DFT results

Task: estimate the r²SCAN result for the V(Ni)^{×} defect (next to 8 Fe and 4 Mn) in Mn5Fe7Pd2Ni2 (#6) (32-site supercell).
Answer: density of states within about 0.4 eV of the Fermi level 0.766 states/eV per atom, spin polarisation near the Fermi level -48.73 %, net spin moment of the cell 77.56 μB and largest spin moment on one atom 3.510 μB

Q: What does N12 give for LaAu4Ga3 (#123)?
A: The density of states within about 0.4 eV of the Fermi level is 0.473 states/eV per atom.

Q: What does LDA (VWN) give for Mg2Au3Ag2Hg2 (#8)?
A: The density of states within about 0.4 eV of the Fermi level is 0.262 states/eV per atom.

Task: estimate the SOGGA result for the Ta(W) defect (next to 2 Mo, 1 Nb and 5 W) in NbW4Mo (#12) (sublattice concentration 1/24) (remark: doubtful).
Answer: density of states within about 0.4 eV of the Fermi level 0.452 states/eV per atom

Q: What does HSE give for Co4Ni5Pt (#38)?
A: The density of states within about 0.4 eV of the Fermi level is 0.289 states/eV per atom, the spin polarisation near the Fermi level is -27.67 % and the largest spin moment on one atom is 2.268 μB.

Q: What does HSE give for Ti4CoRu5Ir2Al4 (#44) (mid pair)?
A: The density of states within about 0.4 eV of the Fermi level is 0.146 states/eV per atom.

Q: What does LDA give for Ca2Ni4ZnP3 (#115)?
A: The density of states within about 0.4 eV of the Fermi level is 0.535 states/eV per atom.

Q: What does r²SCAN give for PtZn3 (#59)?
A: The density of states within about 0.4 eV of the Fermi level is 0.260 states/eV per atom.

Q: What does GGA-PBEsol give for the Se(Te) defect (3-fold site) in Rh5Te8 (#164) (sublattice concentration 1/16)?
A: The density of states within about 0.4 eV of the Fermi level is 0.533 states/eV per atom.

Task: estimate the HSE result for La9In3N2 (P-3m1).
Answer: density of states within about 0.4 eV of the Fermi level 0.591 states/eV per atom

Task: estimate the HSE result for the Ga(Al) defect (next to 11 Mo and 1 Nb) in NbMo11Al4 (#38) (sublattice concentration 1/8).
Answer: density of states within about 0.4 eV of the Fermi level 0.319 states/eV per atom

Task: estimate the r²SCAN-L result for Sc3C2Sb (#194).
Answer: density of states within about 0.4 eV of the Fermi level 0.568 states/eV per atom

Q: What does r²SCAN+rVV10 give for the Ni(Pt) defect (11-fold site) in Pt2Ge (#157) (sublattice concentration 1/18)?
A: The density of states within about 0.4 eV of the Fermi level is 0.222 states/eV per atom.

Task: estimate the GGA-PBEsol result for the V(Ge)^{×} defect (next to 3 Ni and 6 Ta) in TaNiGe (#189) (27-site supercell).
Answer: density of states within about 0.4 eV of the Fermi level 0.733 states/eV per atom

Task: estimate the HSE result for the V(Cu)^{×} defect (site 2 of 2) in Ti4AgCu3Al4 (#38) (36-site supercell).
Answer: density of states within about 0.4 eV of the Fermi level 0.377 states/eV per atom, spin polarisation near the Fermi level -0.53 %, net spin moment of the cell 17.82 μB and largest spin moment on one atom 1.346 μB

Task: estimate the HSE result for CaBSi (#187).
Answer: density of states within about 0.4 eV of the Fermi level 0.257 states/eV per atom

Task: estimate the MS0 result for the Ge(Ga) defect in Ca2IrGaO6 (#12) (sublattice concentration 1/4).
Answer: density of states within about 0.4 eV of the Fermi level 0.356 states/eV per atom, spin polarisation near the Fermi level -59.59 %, net spin moment of the cell 6.966 μB and largest spin moment on one atom 1.005 μB

Q: What does r²SCAN give for the Ge(Au) defect in TiAu2 (#139) (sublattice concentration 1/18)?
A: The density of states within about 0.4 eV of the Fermi level is 0.534 states/eV per atom, the spin polarisation near the Fermi level is 32.33 %, the net spin moment of the cell is 6.054 μB and the largest spin moment on one atom is 0.846 μB.

Q: What does r²SCAN+SOC give for the Pd(Pt)^{×} defect in Ba8Pt2Pd3 (#12) (26-site supercell)?
A: The density of states within about 0.4 eV of the Fermi level is 0.525 states/eV per atom.

Task: estimate the r²SCAN+rVV10 result for Mo substituting for V (site 1 of 2) in TiTaV2O6 (R3) (1 in 8) (remark: doubtful: the average over energy may be far from the value at the Fermi level itself, and can even change the other way).
Answer: density of states within about 0.4 eV of the Fermi level 0.289 states/eV per atom

Q: What does GGA-PBEsol give for the V(Pd)^{×} defect (site 1 of 5) in MgZr3Pd12 (#123) (32-site supercell)?
A: The density of states within about 0.4 eV of the Fermi level is 0.330 states/eV per atom.

Task: estimate the r²SCAN+D3(BJ)-ATM result for 1T-PtSe2 (P-3m1).
Answer: density of states within about 0.4 eV of the Fermi level 0.176 states/eV per atom

Q: What does BEEF-vdW give for the Ru(Ir) defect in BaIrNiSi2 (#119) (sublattice concentration 1/5)?
A: The density of states within about 0.4 eV of the Fermi level is 0.504 states/eV per atom.

Q: What does AM05 give for Sr2TiRuO6 (#225)?
A: The density of states within about 0.4 eV of the Fermi level is 0.347 states/eV per atom, the spin polarisation near the Fermi level is -20.05 % and the largest spin moment on one atom is 1.181 μB.

Q: What does HISS+SOC give for CaC6 (#194)?
A: The density of states within about 0.4 eV of the Fermi level is 0.158 states/eV per atom.

Q: What does HSE give for the Mo(S)^{×} defect (site 5 of 8) in TaWMo2S8 (#6) (24-site supercell)?
A: The density of states within about 0.4 eV of the Fermi level is 0.149 states/eV per atom.

Q: What does HISS give for Y3Zn4Ga4 (#12)?
A: The density of states within about 0.4 eV of the Fermi level is 0.183 states/eV per atom.

Q: What does optPBE-vdW give for VPd2NiGe2 (#11)?
A: The density of states within about 0.4 eV of the Fermi level is 0.643 states/eV per atom.

Q: What does BEEF-vdW give for the Li(Ni) defect in Rh2PtNi (#123) (sublattice concentration 1/8)?
A: The density of states within about 0.4 eV of the Fermi level is 1.388 states/eV per atom, the spin polarisation near the Fermi level is -22.22 %, the net spin moment of the cell is 12.83 μB and the largest spin moment on one atom is 0.817 μB.

Q: What does HSE give for CaPt3PdB (#191)?
A: The density of states within about 0.4 eV of the Fermi level is 0.322 states/eV per atom.

Task: estimate the N12 result for Cu4CrFeSn2S8 (#119).
Answer: density of states within about 0.4 eV of the Fermi level 0.392 states/eV per atom, spin polarisation near the Fermi level 10.43 % and largest spin moment on one atom 3.272 μB

Task: estimate the GGA-PBEsol result for Sc substituting for La in La2RuPt3P4 (P-4m2) (1 in 8).
Answer: density of states within about 0.4 eV of the Fermi level 0.449 states/eV per atom